| compound | symmetry | theory | electrons per atom (filled shells, Ag 4d) | band centre from the Fermi level (filled shells, Ag 4d) [eV] | electrons per atom (filled shells, Zn 3d) | band centre from the Fermi level (filled shells, Zn 3d) [eV] |
|---|---|---|---|---|---|---|
| Zn₂Ag | C2/m, No. 12 | r2SCAN meta-GGA | 9.9 | -5.43 | 10 | -7.83 |